compound & system & functional & remark & log10 of the pseudo-first-order rate constant in s⁻¹ at 100 Pa of co-reactant and 200 °C & log10 of the pseudo-first-order rate constant in s⁻¹ at 100 Pa of co-reactant and 300 °C & log10 of the pseudo-first-order rate constant in s⁻¹ at 100 Pa of co-reactant and 400 °C \\
\hline
gas-phase reaction CoCp(chd) + H2 → CoH(chd) + CpH & chd: 1,3-cyclohexadiene & transition-state theory on ωB97M-V//PBE0-D3(BJ) & not checked against measurements; the products need a change of spin; oxidative addition wasn't searched & -19.3 & -15.3 & -12.5 \\
gas-phase reaction NiI2 + SiH4 → NiHI + SiH3I & - & transition-state theory on r2SCAN-D4//PBE0-D3(BJ) & not checked against measurements; the saddle lies below the separated products; oxidative addition wasn't searched & -2.9 & -1.4 & -0.5 \\
gas-phase reaction SiHMe3 + HF → SiHMe2F + CH4 & - & transition-state theory on r2SCAN-D4//PBE0-D3(BJ) & not checked against measurements; the barrier from the reactants' complex may be much higher & -11.4 & -8.9 & -7.1 \\
gas-phase reaction SiBr4 + H2S → SiBr3(SH) + HBr & - & transition-state theory on r2SCAN-D4//PBE0-D3(BJ) & not checked against measurements; the barrier from the reactants' complex may be much higher & -11.2 & -8.7 & -6.9 \\